First-principles data

EV93 gives ordered PbSe0.5Te0.5(110) surface (space group No. 10) (7.7 Å thick film) an EA of 3.4 eV.
GGA-PBEsol predicts that TiNb2Mn3(110) surface (space group No. 123) (8.5 Å thick film) has a spin polarization around the Fermi energy of -27.18 % and a largest atomic spin magnetic moment of 1.660 μB.
r²SCAN gives In4Al4N2AsP5 (space group No. 44) an In2Al2NAs3–In2Al2NP3 mixing energy (Amm2 endmembers as reference) of 4.161 meV/atom.
r²SCAN predicts that Sc3Hf4Zr4 (space group No. 71) has an a-axis length of 3.201 angstrom, a lattice parameter b of 4.505 angstrom, a unit-cell parameter c of 35.42 angstrom, a D_calc of 7.890 g/cm^3, a mean distance to the closest neighbouring atom of 3.119 angstrom and a shortest interatomic distance of 3.093 angstrom.